formula  system  method  remark  reaction energy [eV]
Si dangling bond backed by two C and one N near the nitrided SiO₂/4H-SiC(112̄0) interface  0.6 Å into the 4H-SiC from interface 1, total charge 0, reaction: Si• + H2 → Si-H + H  r2SCAN+rVV10  one path at one site in one model; the same calculation in HSE06 missed its lab check  0.54